DFT (r2SCAN) gives HfGe [Pnma, #62] an abs. cross section per particle volume (small sphere in water, 400–700 nm) of 14 μm²/μm³ and an abs. cross section per particle volume (small sphere in water, 700–1350 nm) of 5.0 μm²/μm³.